Relaxed structures from a DFT study of V on Pt's site at the coherent twin boundary on (111) in Pt (Fm-3m)

They can include metastable forms and reference structures, such as a clean host or a free molecule. Learned potentials proposed many of the starting structures, and made any amorphous part.

A guest at one site (Pt191V, net moment 2.2 μB), relaxed in r2SCAN:
192
Lattice="8.3613 -4.8274 0 0 9.6548 0 0 0 36.4897" pbc="T T T"
Pt 2.787 0.036 0.022
Pt 1.425 2.396 0.022
Pt 4.15 2.396 0.022
Pt 5.574 -3.218 2.24
Pt 1.42 -0.76 2.238
Pt 4.154 -0.76 2.238
Pt 6.967 -0.804 2.239
Pt 0.052 1.61 2.238
V 2.787 1.609 2.238
Pt 5.522 1.61 2.238
Pt 1.419 3.978 2.238
Pt 4.155 3.978 2.238
Pt 6.969 4.023 2.239
Pt 0 6.437 2.24
Pt 2.787 6.436 2.239
Pt 6.99 -4.003 4.502
Pt 5.546 -1.6 4.502
Pt 8.333 -1.593 4.512
Pt 1.426 0.823 4.452
Pt 4.149 0.823 4.452
Pt 6.946 0.824 4.502
Pt 2.787 3.181 4.452
Pt 5.602 3.234 4.512
Pt 1.387 5.603 4.502
Pt 4.187 5.603 4.502
Pt 2.787 8.013 4.512
Pt 0.028 8.055 4.502
Pt 2.787 -0.004 6.747
Pt 1.39 2.416 6.747
Pt 4.184 2.416 6.747
Pt 6.958 -2.405 6.782
Pt 0.007 0.004 6.773
Pt 5.567 0.004 6.773
Pt 8.349 0.004 6.782
Pt 6.977 2.422 6.782
Pt 2.787 4.819 6.773
Pt 5.586 4.831 6.782
Pt 1.396 7.229 6.782
Pt 4.178 7.229 6.782
Pt 5.574 -3.218 9.085
Pt 1.388 -0.799 9.072
Pt 4.186 -0.799 9.072
Pt 6.983 -0.813 9.093
Pt 0.002 1.601 9.072
Pt 2.787 1.609 9.051
Pt 5.572 1.601 9.072
Pt 1.401 4.025 9.072
Pt 4.173 4.025 9.072
Pt 6.952 4.014 9.093
Pt 0 6.437 9.085
Pt 2.787 6.454 9.093
Pt 4.182 -2.409 11.386
Pt 6.971 -2.417 11.386
Pt 2.787 0.002 11.371
Pt 5.576 -0.001 11.381
Pt 1.396 2.413 11.371
Pt 4.179 2.413 11.371
Pt 6.965 2.41 11.386
Pt 0.005 4.827 11.386
Pt 2.787 4.829 11.381
Pt 5.57 4.827 11.386
Pt 8.36 4.826 11.381
Pt 1.392 7.245 11.386
Pt 1.394 0.805 13.648
Pt 4.18 0.805 13.648
Pt 2.787 3.217 13.648
Pt 6.968 -4.023 13.656
Pt 2.787 -1.607 13.654
Pt 5.574 -1.609 13.656
Pt 6.967 0.805 13.656
Pt 0.001 3.217 13.654
Pt 5.573 3.217 13.654
Pt 1.394 5.632 13.656
Pt 4.18 5.632 13.656
Pt 0 8.046 13.656
Pt 5.574 -3.218 15.93
Pt 1.394 -0.804 15.929
Pt 4.18 -0.804 15.929
Pt 6.968 -0.805 15.929
Pt 0.001 1.609 15.929
Pt 2.787 1.609 15.925
Pt 5.573 1.609 15.929
Pt 1.394 4.022 15.929
Pt 4.18 4.022 15.929
Pt 6.968 4.023 15.929
Pt 0 6.437 15.93
Pt 2.787 6.436 15.929
Pt 4.181 -2.414 18.207
Pt 6.968 -2.414 18.207
Pt 0 0 18.206
Pt 2.787 0 18.205
Pt 5.574 0 18.206
Pt 1.394 2.414 18.205
Pt 4.18 2.414 18.205
Pt 6.968 2.414 18.207
Pt 0 4.827 18.207
Pt 2.787 4.827 18.206
Pt 5.574 4.827 18.207
Pt 1.394 7.241 18.207
Pt 6.968 -4.023 20.484
Pt 2.787 -1.609 20.484
Pt 5.574 -1.609 20.484
Pt 1.394 0.805 20.484
Pt 4.18 0.805 20.484
Pt 6.968 0.804 20.484
Pt 0 3.218 20.484
Pt 2.787 3.218 20.484
Pt 5.574 3.218 20.484
Pt 1.394 5.632 20.484
Pt 4.18 5.632 20.484
Pt 0 8.046 20.484
Pt 5.574 -3.218 22.758
Pt 1.394 -0.804 22.76
Pt 4.18 -0.804 22.76
Pt 6.967 -0.804 22.759
Pt 0.001 1.609 22.76
Pt 2.787 1.609 22.762
Pt 5.574 1.609 22.76
Pt 1.394 4.022 22.76
Pt 4.181 4.022 22.76
Pt 6.968 4.023 22.759
Pt 0 6.437 22.758
Pt 2.787 6.436 22.759
Pt 4.18 -2.414 25.03
Pt 6.968 -2.413 25.03
Pt 0.002 0.001 25.032
Pt 2.787 0.001 25.036
Pt 5.573 0.001 25.032
Pt 1.394 2.413 25.036
Pt 4.18 2.413 25.036
Pt 6.968 2.414 25.03
Pt -0.001 4.827 25.03
Pt 2.787 4.825 25.032
Pt 5.575 4.827 25.03
Pt 1.394 7.241 25.03
Pt 6.968 -4.023 27.331
Pt 2.787 -1.61 27.333
Pt 5.574 -1.609 27.331
Pt 1.393 0.804 27.341
Pt 4.181 0.804 27.341
Pt 6.968 0.805 27.331
Pt 0 3.218 27.333
Pt 2.787 3.219 27.341
Pt 5.575 3.218 27.333
Pt 1.393 5.632 27.331
Pt 4.181 5.632 27.331
Pt 0 8.045 27.331
Pt 4.181 -2.412 29.633
Pt 6.969 -2.415 29.633
Pt 0.002 0.001 29.637
Pt 2.787 0.002 29.646
Pt 5.572 0.001 29.637
Pt 1.395 2.413 29.646
Pt 4.179 2.413 29.646
Pt 6.966 2.412 29.633
Pt 0.002 4.827 29.633
Pt 2.787 4.825 29.637
Pt 5.572 4.827 29.633
Pt 1.393 7.243 29.633
Pt 5.574 -3.218 31.903
Pt 1.396 -0.803 31.916
Pt 4.178 -0.803 31.916
Pt 6.964 -0.802 31.896
Pt 0.003 1.611 31.916
Pt 2.787 1.609 31.934
Pt 5.572 1.611 31.916
Pt 1.394 4.02 31.916
Pt 4.181 4.02 31.916
Pt 6.972 4.025 31.896
Pt 0 6.437 31.903
Pt 2.787 6.432 31.896
Pt 2.787 -1.603 34.188
Pt 5.584 -1.613 34.179
Pt 1.391 0.803 34.213
Pt 4.183 0.803 34.213
Pt 6.976 0.798 34.179
Pt 0.005 3.215 34.188
Pt 2.787 3.221 34.213
Pt 5.569 3.215 34.188
Pt 8.351 3.215 34.179
Pt 1.395 5.642 34.179
Pt 4.179 5.642 34.179
Pt 6.96 5.625 34.179
Pt 4.187 -2.387 36.465
Pt 6.988 -2.432 36.465
Pt 5.602 -0.016 36.455
Pt 6.947 2.395 36.465
Pt 0.026 4.819 36.465
Pt 5.548 4.819 36.465
Pt 8.334 4.812 36.455
Pt 2.787 4.859 36.455
Pt 1.388 7.268 36.465

A guest at one site (Pt191V), relaxed in r2SCAN:
192
Lattice="8.3613 -4.8274 0 0 9.6548 0 0 0 36.4897" pbc="T T T"
Pt 5.574 -3.218 2.237
Pt 6.964 -0.802 2.233
Pt 6.971 4.025 2.233
Pt 0 6.437 2.237
Pt 2.787 6.432 2.233
Pt 1.396 -0.803 2.257
Pt 4.179 -0.803 2.257
Pt 0.002 1.61 2.257
Pt 2.787 1.609 2.28
Pt 5.572 1.61 2.257
Pt 1.394 4.02 2.257
Pt 4.181 4.02 2.257
Pt 2.787 -1.597 4.53
Pt 5.586 -1.612 4.515
Pt 6.976 0.795 4.515
Pt 0.011 3.212 4.53
Pt 5.563 3.212 4.53
Pt 8.349 3.215 4.515
Pt 1.397 5.644 4.515
Pt 4.177 5.644 4.515
Pt 6.959 5.623 4.515
Pt 1.392 0.804 4.561
Pt 4.182 0.804 4.561
Pt 2.787 3.22 4.561
Pt 4.188 -2.388 6.792
Pt 6.987 -2.433 6.792
Pt 5.605 -0.018 6.791
Pt 6.949 2.395 6.792
Pt 0.026 4.82 6.792
Pt 5.548 4.82 6.792
Pt 8.331 4.81 6.791
Pt 2.787 4.863 6.791
Pt 1.387 7.267 6.792
Pt 2.787 0.037 6.866
Pt 1.425 2.395 6.866
Pt 4.149 2.395 6.866
Pt 5.574 -3.218 9.085
Pt 1.409 -0.753 9.085
Pt 4.165 -0.753 9.085
Pt 6.984 -0.814 9.085
Pt 0.052 1.597 9.085
V 2.787 1.609 9.085
Pt 5.522 1.597 9.085
Pt 1.431 3.984 9.085
Pt 4.144 3.984 9.085
Pt 6.952 4.014 9.085
Pt 0 6.437 9.085
Pt 2.787 6.455 9.085
Pt 2.787 0.037 11.305
Pt 1.425 2.395 11.305
Pt 4.149 2.395 11.305
Pt 4.188 -2.388 11.379
Pt 6.987 -2.433 11.379
Pt 5.605 -0.018 11.38
Pt 6.949 2.395 11.379
Pt 0.026 4.82 11.379
Pt 5.548 4.82 11.379
Pt 8.331 4.81 11.38
Pt 2.787 4.863 11.38
Pt 1.387 7.267 11.379
Pt 2.787 -1.597 13.641
Pt 1.392 0.804 13.61
Pt 4.182 0.804 13.61
Pt 0.011 3.212 13.641
Pt 2.787 3.22 13.61
Pt 5.563 3.212 13.641
Pt 5.586 -1.612 13.656
Pt 6.976 0.795 13.656
Pt 8.349 3.215 13.656
Pt 1.397 5.644 13.656
Pt 4.177 5.644 13.656
Pt 6.959 5.623 13.656
Pt 5.574 -3.218 15.933
Pt 1.396 -0.803 15.914
Pt 4.179 -0.803 15.914
Pt 6.964 -0.802 15.937
Pt 0.002 1.61 15.914
Pt 2.787 1.609 15.891
Pt 5.572 1.61 15.914
Pt 1.394 4.02 15.914
Pt 4.181 4.02 15.914
Pt 6.971 4.025 15.937
Pt 0 6.437 15.933
Pt 2.787 6.432 15.937
Pt 4.181 -2.412 18.206
Pt 6.969 -2.415 18.206
Pt 0.003 0.002 18.201
Pt 2.787 0.002 18.187
Pt 5.572 0.002 18.201
Pt 1.395 2.413 18.187
Pt 4.179 2.413 18.187
Pt 6.966 2.413 18.206
Pt 0.001 4.827 18.206
Pt 2.787 4.824 18.201
Pt 5.573 4.827 18.206
Pt 1.393 7.243 18.206
Pt 2.787 -1.607 20.478
Pt 5.575 -1.609 20.482
Pt 1.394 0.805 20.469
Pt 4.181 0.805 20.469
Pt 6.968 0.804 20.482
Pt 0.002 3.217 20.478
Pt 2.787 3.218 20.469
Pt 5.573 3.217 20.478
Pt 8.36 3.218 20.482
Pt 1.394 5.633 20.482
Pt 4.18 5.633 20.482
Pt 6.967 5.631 20.482
Pt 2.787 1.609 22.744
Pt 5.574 -3.218 22.758
Pt 1.393 -0.803 22.753
Pt 4.181 -0.803 22.753
Pt 6.969 -0.805 22.757
Pt 0.001 1.608 22.753
Pt 5.573 1.608 22.753
Pt 1.395 4.022 22.753
Pt 4.179 4.022 22.753
Pt 6.966 4.022 22.757
Pt 0 6.437 22.758
Pt 2.787 6.438 22.757
Pt 4.181 -2.412 25.028
Pt 6.969 -2.414 25.028
Pt 0 0 25.027
Pt 2.787 0.001 25.024
Pt 5.574 0 25.027
Pt 1.395 2.413 25.024
Pt 4.179 2.413 25.024
Pt 6.967 2.413 25.028
Pt 0.001 4.827 25.028
Pt 2.787 4.828 25.027
Pt 5.573 4.827 25.028
Pt 1.393 7.242 25.028
Pt 6.968 -4.022 27.33
Pt 2.787 -1.61 27.33
Pt 5.574 -1.609 27.33
Pt 1.394 0.805 27.33
Pt 4.18 0.805 27.33
Pt 6.967 0.805 27.33
Pt -0.001 3.219 27.33
Pt 2.787 3.218 27.33
Pt 5.575 3.219 27.33
Pt 1.393 5.631 27.33
Pt 4.181 5.631 27.33
Pt 0.001 8.046 27.33
Pt 4.181 -2.412 29.632
Pt 6.969 -2.414 29.632
Pt 0 0 29.633
Pt 2.787 0.001 29.636
Pt 5.574 0 29.633
Pt 1.395 2.413 29.636
Pt 4.179 2.413 29.636
Pt 6.967 2.413 29.632
Pt 0.001 4.827 29.632
Pt 2.787 4.828 29.633
Pt 5.573 4.827 29.632
Pt 1.393 7.242 29.632
Pt 5.574 -3.218 31.902
Pt 1.393 -0.803 31.908
Pt 4.181 -0.803 31.908
Pt 6.969 -0.805 31.904
Pt 0.001 1.608 31.908
Pt 2.787 1.609 31.916
Pt 5.573 1.608 31.908
Pt 1.395 4.022 31.908
Pt 4.179 4.022 31.908
Pt 6.966 4.022 31.904
Pt 0 6.437 31.902
Pt 2.787 6.438 31.904
Pt 2.787 -1.607 34.182
Pt 5.575 -1.609 34.178
Pt 1.394 0.805 34.191
Pt 4.181 0.805 34.191
Pt 6.968 0.804 34.178
Pt 0.002 3.217 34.182
Pt 2.787 3.218 34.191
Pt 5.573 3.217 34.182
Pt 8.36 3.218 34.178
Pt 1.394 5.633 34.178
Pt 4.18 5.633 34.178
Pt 6.967 5.631 34.178
Pt 4.181 -2.412 36.455
Pt 6.969 -2.415 36.455
Pt 0.003 0.002 36.459
Pt 2.787 0.002 36.473
Pt 5.572 0.002 36.459
Pt 1.395 2.413 36.473
Pt 4.179 2.413 36.473
Pt 6.966 2.413 36.455
Pt 0.001 4.827 36.455
Pt 2.787 4.824 36.459
Pt 5.573 4.827 36.455
Pt 1.393 7.243 36.455

A guest at one site (Pt191V, net moment 2.5 μB), relaxed in r2SCAN:
192
Lattice="8.3613 -4.8274 0 0 9.6548 0 0 0 36.4897" pbc="T T T"
Pt 0 0 -0.003
Pt 4.189 -0.812 2.241
Pt 6.97 -0.794 2.241
Pt 5.564 1.606 2.241
Pt 1.391 4.033 2.241
Pt 4.173 4.016 2.241
Pt 2.797 6.433 2.241
Pt 5.58 -3.222 2.251
Pt 1.395 -0.806 2.279
Pt 0 1.611 2.279
Pt 2.781 1.606 2.251
Pt 6.966 4.022 2.279
Pt 0 6.443 2.251
Pt 2.815 -1.625 4.517
Pt 5.603 -1.619 4.523
Pt 4.157 0.785 4.523
Pt 6.962 0.835 4.523
Pt 2.758 3.208 4.523
Pt 5.547 3.202 4.517
Pt 0 3.25 4.517
Pt 4.204 5.612 4.523
Pt 1.399 5.662 4.523
Pt 7 -4.042 4.579
Pt 1.361 0.786 4.579
Pt 0 8.083 4.579
Pt 6.997 -2.456 6.788
Pt 4.188 -2.418 6.78
V 0 0 6.807
Pt 2.736 -0.004 6.788
Pt 5.574 0 6.773
Pt 1.365 2.371 6.788
Pt 4.173 2.409 6.78
Pt 6.99 2.46 6.788
Pt 0 4.836 6.78
Pt 2.787 4.827 6.773
Pt 5.625 4.824 6.788
Pt 1.371 7.287 6.788
Pt 1.376 -0.795 9.034
Pt 0 1.589 9.034
Pt 6.985 4.033 9.034
Pt 5.552 -3.205 9.086
Pt 4.168 -0.789 9.067
Pt 6.961 -0.824 9.067
Pt 2.809 1.622 9.086
Pt 5.594 1.612 9.067
Pt 1.401 4.004 9.067
Pt 4.193 4.039 9.067
Pt 0 6.411 9.086
Pt 2.767 6.44 9.067
Pt 4.177 -2.412 11.376
Pt 6.969 -2.418 11.373
Pt 0 0 11.364
Pt 2.783 0.001 11.373
Pt 5.574 0 11.373
Pt 1.392 2.41 11.373
Pt 4.184 2.416 11.376
Pt 6.97 2.417 11.373
Pt 0 4.823 11.376
Pt 2.787 4.827 11.373
Pt 5.578 4.828 11.373
Pt 1.391 7.244 11.373
Pt 6.966 -4.022 13.644
Pt 2.786 -1.609 13.645
Pt 1.395 0.805 13.644
Pt 0 3.217 13.645
Pt 5.575 3.219 13.645
Pt 0 8.044 13.644
Pt 5.571 -1.608 13.653
Pt 4.183 0.806 13.653
Pt 6.968 0.802 13.653
Pt 2.79 3.22 13.653
Pt 1.393 5.629 13.653
Pt 4.178 5.634 13.653
Pt 5.574 -3.218 15.926
Pt 1.393 -0.804 15.92
Pt 4.179 -0.804 15.927
Pt 6.968 -0.806 15.927
Pt 0 1.609 15.92
Pt 2.787 1.609 15.926
Pt 5.575 1.61 15.927
Pt 1.393 4.021 15.927
Pt 4.182 4.023 15.927
Pt 6.968 4.023 15.92
Pt 0 6.436 15.926
Pt 2.786 6.438 15.927
Pt 4.181 -2.414 18.204
Pt 6.968 -2.414 18.202
Pt 0 0 18.2
Pt 2.787 0 18.202
Pt 5.574 0 18.205
Pt 1.393 2.414 18.202
Pt 4.18 2.413 18.204
Pt 6.968 2.414 18.202
Pt 0 4.828 18.204
Pt 2.787 4.827 18.205
Pt 5.574 4.827 18.202
Pt 1.394 7.242 18.202
Pt 6.968 -4.023 20.478
Pt 2.787 -1.609 20.48
Pt 5.575 -1.609 20.481
Pt 1.393 0.804 20.478
Pt 4.18 0.804 20.481
Pt 6.968 0.805 20.481
Pt 0 3.218 20.48
Pt 2.787 3.218 20.481
Pt 5.574 3.218 20.48
Pt 1.394 5.632 20.481
Pt 4.181 5.632 20.481
Pt 0 8.046 20.478
Pt 5.575 -3.219 22.756
Pt 1.393 -0.804 22.756
Pt 4.18 -0.805 22.756
Pt 6.968 -0.805 22.756
Pt 0 1.609 22.756
Pt 2.787 1.609 22.756
Pt 5.574 1.609 22.756
Pt 1.393 4.023 22.756
Pt 4.181 4.023 22.756
Pt 6.968 4.023 22.756
Pt 0 6.437 22.756
Pt 2.787 6.437 22.756
Pt 4.181 -2.414 25.028
Pt 6.968 -2.414 25.029
Pt 0 0 25.03
Pt 2.786 0 25.029
Pt 5.574 0 25.028
Pt 1.393 2.413 25.029
Pt 4.181 2.414 25.028
Pt 6.968 2.414 25.029
Pt 0 4.827 25.028
Pt 2.787 4.827 25.028
Pt 5.575 4.827 25.029
Pt 1.393 7.242 25.029
Pt 6.968 -4.023 27.335
Pt 2.787 -1.609 27.332
Pt 5.574 -1.609 27.33
Pt 1.394 0.805 27.335
Pt 4.181 0.804 27.33
Pt 6.968 0.805 27.33
Pt 0 3.218 27.332
Pt 2.787 3.218 27.33
Pt 5.574 3.218 27.332
Pt 1.394 5.632 27.33
Pt 4.181 5.632 27.33
Pt 0 8.046 27.335
Pt 4.182 -2.415 29.632
Pt 6.969 -2.414 29.635
Pt 0 0 29.642
Pt 2.786 -0.001 29.635
Pt 5.574 0 29.631
Pt 1.392 2.413 29.635
Pt 4.179 2.413 29.632
Pt 6.967 2.415 29.635
Pt 0 4.829 29.632
Pt 2.787 4.827 29.631
Pt 5.575 4.827 29.635
Pt 1.394 7.242 29.635
Pt 5.575 -3.219 31.907
Pt 1.394 -0.805 31.914
Pt 4.181 -0.805 31.904
Pt 6.968 -0.804 31.904
Pt 0 1.61 31.914
Pt 2.786 1.609 31.907
Pt 5.574 1.609 31.904
Pt 1.393 4.023 31.904
Pt 4.18 4.022 31.904
Pt 6.967 4.023 31.914
Pt 0 6.438 31.907
Pt 2.788 6.436 31.904
Pt 6.969 -4.024 34.192
Pt 2.785 -1.608 34.182
Pt 5.576 -1.61 34.179
Pt 1.392 0.804 34.192
Pt 4.179 0.803 34.179
Pt 6.967 0.806 34.179
Pt 0 3.216 34.182
Pt 2.785 3.218 34.179
Pt 5.576 3.219 34.182
Pt 1.394 5.634 34.179
Pt 4.182 5.631 34.179
Pt 0 8.047 34.192
Pt 4.176 -2.411 36.447
Pt 4.185 2.416 36.447
Pt 0 4.823 36.447
Pt 6.968 -2.417 36.467
Pt 2.784 0.001 36.467
Pt 5.574 0 36.453
Pt 1.394 2.411 36.467
Pt 6.97 2.415 36.467
Pt 2.787 4.827 36.453
Pt 5.577 4.829 36.467
Pt 1.391 7.243 36.467

A guest at one site (Pt191V, net moment 2.2 μB), relaxed in r2SCAN:
192
Lattice="8.3613 -4.8274 0 0 9.6548 0 0 0 36.4897" pbc="T T T"
Pt 2.789 -0.001 0
Pt 1.394 2.416 0
Pt 8.359 4.826 0
Pt 4.207 -0.82 2.241
Pt 6.941 4.007 2.241
Pt 1.394 4.054 2.241
Pt 1.394 -0.769 2.298
Pt 6.994 -0.813 2.251
Pt 0.031 1.591 2.298
Pt 2.756 1.591 2.298
Pt 5.554 1.591 2.251
Pt 8.356 1.636 2.251
Pt 4.155 4.014 2.251
Pt 5.595 6.418 2.251
Pt 2.793 6.463 2.251
Pt 7.02 -4.023 4.513
Pt 2.762 -1.564 4.513
Pt 5.575 -1.61 4.513
V 1.394 0.805 4.525
Pt 4.129 0.804 4.513
Pt 6.968 0.805 4.513
Pt 0.026 3.174 4.513
Pt 2.761 3.174 4.513
Pt 5.574 3.218 4.513
Pt 1.394 5.633 4.513
Pt 4.181 5.632 4.513
Pt 0.026 8.091 4.513
Pt 0.03 0.017 6.729
Pt 2.757 0.017 6.729
Pt 1.394 2.379 6.729
Pt 6.942 -2.399 6.782
Pt 5.555 0.018 6.772
Pt 8.356 -0.025 6.772
Pt 4.206 2.428 6.782
Pt 6.993 2.422 6.772
Pt 2.793 4.802 6.772
Pt 5.593 4.845 6.772
Pt 1.394 7.211 6.782
Pt 4.156 7.249 6.772
Pt 1.394 -0.804 9.049
Pt 0 1.609 9.049
Pt 2.787 1.609 9.049
Pt 4.194 -0.812 9.075
Pt 6.972 -0.803 9.083
Pt 5.573 1.605 9.083
Pt 8.358 1.612 9.083
Pt 1.394 4.038 9.075
Pt 4.177 4.024 9.083
Pt 6.954 4.015 9.075
Pt 2.79 6.439 9.083
Pt 5.575 6.432 9.083
Pt 4.182 -2.414 11.386
Pt 6.973 -2.417 11.376
Pt 0 0 11.363
Pt 2.787 0 11.363
Pt 5.575 -0.001 11.386
Pt 1.394 2.413 11.363
Pt 4.175 2.411 11.376
Pt 6.966 2.413 11.386
Pt 0 4.829 11.386
Pt 2.787 4.829 11.386
Pt 5.573 4.827 11.386
Pt 1.394 7.247 11.376
Pt 6.969 -4.024 13.649
Pt 2.787 -1.607 13.649
Pt 1.394 0.805 13.639
Pt 4.179 0.803 13.649
Pt 0.002 3.218 13.649
Pt 2.785 3.218 13.649
Pt 0 8.048 13.649
Pt 5.577 -1.611 13.656
Pt 6.968 0.805 13.659
Pt 5.572 3.217 13.656
Pt 1.394 5.635 13.656
Pt 4.181 5.632 13.659
Pt 5.575 -3.218 15.929
Pt 1.394 -0.804 15.923
Pt 4.18 -0.804 15.927
Pt 6.968 -0.805 15.929
Pt 0.001 1.609 15.923
Pt 2.786 1.609 15.923
Pt 5.573 1.609 15.929
Pt 1.394 4.022 15.927
Pt 4.18 4.022 15.929
Pt 6.969 4.023 15.927
Pt 0 6.437 15.929
Pt 2.787 6.437 15.929
Pt 4.181 -2.414 18.205
Pt 6.969 -2.414 18.204
Pt 0 0 18.202
Pt 2.787 0 18.202
Pt 5.574 0 18.205
Pt 1.394 2.413 18.202
Pt 4.18 2.413 18.204
Pt 6.967 2.414 18.205
Pt 0 4.828 18.205
Pt 2.787 4.828 18.205
Pt 5.574 4.827 18.205
Pt 1.394 7.242 18.204
Pt 6.968 -4.023 20.482
Pt 2.787 -1.609 20.482
Pt 5.575 -1.609 20.482
Pt 1.394 0.805 20.48
Pt 4.18 0.804 20.482
Pt 6.968 0.805 20.483
Pt 0 3.218 20.482
Pt 2.787 3.218 20.482
Pt 5.574 3.218 20.482
Pt 1.394 5.632 20.482
Pt 4.181 5.632 20.483
Pt 0 8.046 20.482
Pt 5.575 -3.218 22.758
Pt 1.394 -0.804 22.758
Pt 4.181 -0.805 22.758
Pt 6.968 -0.805 22.758
Pt 0 1.609 22.758
Pt 2.787 1.609 22.758
Pt 5.574 1.609 22.758
Pt 1.394 4.023 22.758
Pt 4.18 4.023 22.758
Pt 6.968 4.023 22.758
Pt 0 6.437 22.758
Pt 2.787 6.437 22.758
Pt 4.18 -2.413 25.029
Pt 6.968 -2.414 25.03
Pt 0.001 0 25.032
Pt 2.786 0 25.032
Pt 5.574 0 25.029
Pt 1.394 2.413 25.032
Pt 4.18 2.413 25.03
Pt 6.968 2.414 25.029
Pt 0 4.827 25.029
Pt 2.787 4.827 25.029
Pt 5.575 4.827 25.029
Pt 1.394 7.242 25.03
Pt 6.968 -4.023 27.334
Pt 2.787 -1.609 27.334
Pt 5.575 -1.609 27.331
Pt 1.394 0.805 27.34
Pt 4.18 0.804 27.334
Pt 6.968 0.805 27.329
Pt 0 3.218 27.334
Pt 2.787 3.218 27.334
Pt 5.574 3.218 27.331
Pt 1.394 5.632 27.331
Pt 4.181 5.632 27.329
Pt 0 8.046 27.334
Pt 4.181 -2.414 29.633
Pt 6.968 -2.414 29.635
Pt 0 0 29.642
Pt 2.787 0 29.642
Pt 5.575 0 29.633
Pt 1.394 2.414 29.642
Pt 4.18 2.413 29.635
Pt 6.967 2.414 29.633
Pt 0 4.828 29.633
Pt 2.787 4.828 29.633
Pt 5.574 4.827 29.633
Pt 1.394 7.242 29.635
Pt 5.575 -3.219 31.904
Pt 1.394 -0.803 31.917
Pt 4.179 -0.803 31.908
Pt 6.969 -0.805 31.904
Pt 0.001 1.608 31.917
Pt 2.786 1.608 31.917
Pt 5.573 1.608 31.904
Pt 1.394 4.02 31.908
Pt 4.179 4.022 31.904
Pt 6.97 4.024 31.908
Pt 0 6.438 31.904
Pt 2.787 6.438 31.904
Pt 6.97 -4.021 34.19
Pt 2.785 -1.608 34.19
Pt 5.57 -1.607 34.171
Pt 1.394 0.805 34.208
Pt 4.178 0.806 34.19
Pt 6.968 0.805 34.177
Pt 0 3.215 34.19
Pt 2.787 3.215 34.19
Pt 5.578 3.221 34.171
Pt 1.394 5.627 34.171
Pt 4.181 5.632 34.177
Pt 0.002 8.047 34.19
Pt 4.19 -2.417 36.455
Pt 6.972 -2.416 36.464
Pt 5.582 -0.006 36.455
Pt 4.176 2.411 36.464
Pt 6.958 2.41 36.455
Pt 0.002 4.837 36.455
Pt 2.785 4.837 36.455
Pt 5.567 4.821 36.455
Pt 1.394 7.246 36.464
